{"compound": "amorphous indium zinc oxide with an atomic In:Zn ratio of 1:3", "system": "Zn atom (bonded to 4 O; 3.89 Å from the defect) at interstitial H (charge -1; as H on metal; nearest metals Zn at 1.6 Å, Zn at 1.7 Å, In at 3.0 Å, Zn at 3.0 Å and In at 3.1 Å)", "method": "LAK on r2SCAN geometries", "remark": "such values missed their lab check; a learned potential made the glass; the structure isn't a minimum in HSE06; usually not the lowest form at this charge", "quadrupole coupling C_Q of ⁶⁷Zn [MHz]": -17.7}
{"compound": "amorphous indium zinc oxide with an atomic In:Zn ratio of 1:1", "system": "Zn atom (bonded to 4 O; 2.30 Å from the defect) at interstitial H (charge -1; as a hydroxyl; nearest metals Zn at 2.3 Å, In at 2.5 Å, Zn at 2.5 Å, Zn at 2.7 Å and In at 3.0 Å)", "method": "r²SCAN", "remark": "such values missed their lab check; a learned potential made the glass; it may ionize in a larger cell; metals trap two of the electrons, and in HSE06 such forms are almost never as stable as charge +1; includes a lasting rearrangement of the glass", "quadrupole coupling C_Q of ⁶⁷Zn [MHz]": -22.8, "field-gradient asymmetry η": 0.59}
{"compound": "amorphous Ga-Zn oxide (Ga:Zn = 1:5)", "system": "Zn atom (bonded to 4 O; 3.18 Å from the defect) at an O vacancy holding one H (charge -1; as H on metal; the missing O was bonded to 2 Ga and 1 Zn; nearest metals Ga at 1.4 Å, Ga at 1.6 Å, Zn at 1.7 Å, Zn at 3.2 Å and Zn at 3.3 Å)", "method": "LAK on r2SCAN geometries", "remark": "such values missed their lab check; a learned potential made the glass; it may ionize in a larger cell; metals trap two of the electrons, and in HSE06 such forms are almost never as stable as charge +1", "quadrupole coupling C_Q of ⁶⁷Zn [MHz]": 15.5}
{"compound": "amorphous InGaZnO4 quenched at 270 K/ps", "system": "Zn atom (bonded to 4 O; 3.81 Å from the defect) at an O vacancy with one H 2.1 Å away (charge -1; as H on metal; the missing O was bonded to 1 Ga and 3 Zn; the metals nearest to the vacant site are Ga at 1.7 Å, Zn at 1.8 Å, Zn at 2.0 Å, Zn at 2.6 Å and Zn at 2.7 Å)", "method": "r²SCAN", "remark": "such values missed their lab check; a learned potential made the glass; it may ionize in a larger cell; metals trap two of the electrons, and in HSE06 such forms are almost never as stable as charge +1; includes a lasting rearrangement of the glass", "quadrupole coupling C_Q of ⁶⁷Zn [MHz]": 30.7, "field-gradient asymmetry η": 0.80}